r2SCANh predicts that ordered Mg0.5Hg0.5GeAs2 (space group No. 82) (+1.2% uniaxial strain along [001]) has a computed VBM–CBM gap of 0.8 eV.
DFT-HSE06 gives RbGeSbBr6 (space group No. 149) (+1% uniaxial strain along [0001]) a computed VBM–CBM gap of 3.4 eV.
r2SCAN+D3(BJ) predicts that AgGa3P2Se2 (space group No. 115) has a computed VBM–CBM gap of 1.0 eV.
optPBE-vdW gives TaNSe (space group R-3m) (remark: doubtful: the gap is so narrow that the bands may be crossed or inverted) a computed VBM–CBM gap of 0.1 eV.
PBEsol+D3(BJ) predicts that ordered In0.5Ga0.5S0.5Se0.5 (space group No. 156) has a computed VBM–CBM gap of 0.5 eV.
DFT-r2SCAN predicts that K2HgSiSSe3 (space group No. 8) has a computed VBM–CBM gap of 0.9 eV.
r2SCAN+rVV10+SOC gives ordered Hg0.4Zn0.6S0.4Se0.6 (space group No. 160) (remark: doubtful: the gap is so narrow that the bands may be crossed or inverted) a computed VBM–CBM gap of 0.1 eV.
PBEsol+DMFT predicts that MgTi2Mo intermetallic (space group No. 123) has a computed VBM–CBM gap of 0.0 eV.
B3PW91 gives CdGaPSe (space group No. 160) a computed VBM–CBM gap of 1.8 eV.
B1WC gives LuScCu2O2Se2 (space group P4mm) a computed VBM–CBM gap of 2.2 eV.
DFT (LDA) gives Ba2RhNbO6 (space group Fm-3m) a computed VBM–CBM gap of 1.0 eV.
r2SCANh predicts that Cd2Zn2STe3 (space group Pmm2) has a computed VBM–CBM gap of 1.7 eV.